r²SCAN run on Li4OsH6 (R-3c, #167), 189Os Mössbauer effect finished: osmium nuclear quadrupole coupling e²Qq = 1.98 mm/s, Vzz(Os) = 2.78 ×10²¹ V/m², ηQ(Os) = 0.00
r²SCAN run on RuOsTe4 (P2/m), 189Os Mössbauer spectrum finished: osmium nuclear quadrupole coupling e²Qq = -8.07 mm/s, Vzz(Os) = -11.3 ×10²¹ V/m², ηQ(Os) = 0.52
r2SCAN+rVV10 run on C10H16Cl3N5Os (C2/c, #15), 189Os Mössbauer effect finished: osmium nuclear quadrupole coupling e²Qq = 20.72 mm/s, Vzz(Os) = 29.1 ×10²¹ V/m², ηQ(Os) = 0.93
r²SCAN run on K3BiOs2O9 (P-3m1, #164), 189Os Mössbauer effect finished: osmium nuclear quadrupole coupling e²Qq = -2.50 mm/s, Vzz(Os) = -3.52 ×10²¹ V/m², ηQ(Os) = 0.00
r²SCAN run on La8RuAg2C (P-1, #2), 99Ru Mössbauer effect finished: ruthenium nuclear quadrupole coupling e²Qq = -0.29 mm/s, Vzz(Ru) = -3.75 ×10²¹ V/m², ηQ(Ru) = 0.56
r²SCAN run on KNaOsO4 (I-4), 189Os Mössbauer spectrum finished: osmium nuclear quadrupole coupling e²Qq = 19.13 mm/s, Vzz(Os) = 26.9 ×10²¹ V/m², ηQ(Os) = 0.00
r²SCAN run on Sc4OsCl4 (C2/c), 189Os Mössbauer spectrum finished: osmium nuclear quadrupole coupling e²Qq = 10.01 mm/s, Vzz(Os) = 14.1 ×10²¹ V/m², ηQ(Os) = 0.03
r²SCAN run on Sr6Os2ON6 (R-3, #148), 189Os Mössbauer effect finished: osmium nuclear quadrupole coupling e²Qq = 24.14 mm/s, Vzz(Os) = 33.9 ×10²¹ V/m², ηQ(Os) = 0.00
r²SCAN run on CsRuOsO6 (Imma, #74), 189Os Mössbauer effect finished: osmium nuclear quadrupole coupling e²Qq = -11.22 mm/s, Vzz(Os) = -15.7 ×10²¹ V/m², ηQ(Os) = 0.84
r²SCAN run on AcOsH5 (Cmcm, #63), 189Os Mössbauer effect finished: osmium nuclear quadrupole coupling e²Qq = 33.73 mm/s, Vzz(Os) = 47.4 ×10²¹ V/m², ηQ(Os) = 0.06
r²SCAN run on La2RuOsP2O2 (P-4m2, #115), 189Os Mössbauer effect finished: osmium nuclear quadrupole coupling e²Qq = 16.06 mm/s, Vzz(Os) = 22.6 ×10²¹ V/m², ηQ(Os) = 0.00
r²SCAN run on Fr5OsO6 (C2/m, #12), 189Os Mössbauer effect finished: osmium nuclear quadrupole coupling e²Qq = 10.08 mm/s, Vzz(Os) = 14.2 ×10²¹ V/m², ηQ(Os) = 0.50
r²SCAN run on HfOsGe (P-62m, #189), 189Os Mössbauer effect finished: osmium nuclear quadrupole coupling e²Qq = 9.35 mm/s, Vzz(Os) = 13.1 ×10²¹ V/m², ηQ(Os) = 0.20
r²SCAN run on CrPaOsO6 (P-31c), 189Os Mössbauer spectrum finished: osmium nuclear quadrupole coupling e²Qq = 20.48 mm/s, Vzz(Os) = 28.8 ×10²¹ V/m², ηQ(Os) = 0.67
r²SCAN run on LiOsO3 (R-3c, #167), 189Os Mössbauer effect finished: osmium nuclear quadrupole coupling e²Qq = 2.13 mm/s, Vzz(Os) = 2.99 ×10²¹ V/m², ηQ(Os) = 0.00
r²SCAN run on TcOs (P-6m2, #187), 189Os Mössbauer effect finished: osmium nuclear quadrupole coupling e²Qq = -3.58 mm/s, Vzz(Os) = -5.03 ×10²¹ V/m², ηQ(Os) = 0.00
r2SCAN+rVV10 run on tetradymite-type Sb2Te2Se (R-3m, #166), 121Sb Mössbauer effect finished: antimony nuclear quadrupole coupling e²Qq = 0.22 mm/s, Vzz(Sb) = -0.51 ×10²¹ V/m², ηQ(Sb) = 0.00
r²SCAN run on CoAlOsO6 (P-31c, #163), 189Os Mössbauer effect finished: osmium nuclear quadrupole coupling e²Qq = 10.15 mm/s, Vzz(Os) = 14.3 ×10²¹ V/m², ηQ(Os) = 0.00
r2SCAN+rVV10 run on C13H11N3O2Os (P-1, #2), 189Os Mössbauer effect finished: osmium nuclear quadrupole coupling e²Qq = 7.45 mm/s, Vzz(Os) = 10.5 ×10²¹ V/m², ηQ(Os) = 0.39
r2SCAN+rVV10 run on HgOsO4 (C2/c, #15), 189Os Mössbauer effect finished: osmium nuclear quadrupole coupling e²Qq = 3.95 mm/s, Vzz(Os) = 5.54 ×10²¹ V/m², ηQ(Os) = 0.76
r²SCAN run on Gd6OsO12 (R-3, #148), 189Os Mössbauer effect finished: osmium nuclear quadrupole coupling e²Qq = -11.93 mm/s, Vzz(Os) = -16.8 ×10²¹ V/m², ηQ(Os) = 0.90
r²SCAN run on Mo3OsBe8 (P3m1, #156), 189Os Mössbauer effect finished: osmium nuclear quadrupole coupling e²Qq = -2.62 mm/s, Vzz(Os) = -3.68 ×10²¹ V/m², ηQ(Os) = 0.00
r2SCAN+rVV10 run on OsSe2 (C2/m, #12), 189Os Mössbauer effect finished: osmium nuclear quadrupole coupling e²Qq = 13.04 mm/s, Vzz(Os) = 18.3 ×10²¹ V/m², ηQ(Os) = 0.05
r²SCAN run on KOsF6 (R-3, #148), 189Os Mössbauer effect finished: osmium nuclear quadrupole coupling e²Qq = -2.34 mm/s, Vzz(Os) = -3.29 ×10²¹ V/m², ηQ(Os) = 0.00